According to PET-OMat-S (machine-learned potential), a neutral platinum-site vacancy (next to 8 Pt, 2 V and 2 Zr) in Pt6 V1 Zr1 (P4/mmm) (32-site supercell, all Δμ = 0 relative to the elemental phases) has a formation enthalpy of 2.07 eV.
According to N12, Al1 Cu4(110) (I4/m) (film 12.2 angstroms in thickness) has an electronic density of states near the Fermi level (within about 0.2 eV) of 0.301 states/eV per atom.